Calculated properties

Calculations on the band of the wag of CH2 bonded to two C (mixed with the twist of CH2 bonded to C and N; rock of CH2 bonded to C and N; the lower in wavenumber of 2 such; one mode per cell) at the reacting site after the step O-H* + SiMe3(NC4H8) → O-SiMe2(NC4H8)* + CH4 on hydroxylated α-cristobalite SiO2(101) (single silanols, 4.9 OH/nm²) (simulation cell of 1.6 nm²) with r²SCAN+rVV10 (remark: such values missed their lab check in r2SCAN+rVV10; the product may have lower forms) yield a harmonic normal-mode frequency of 1262 1/cm.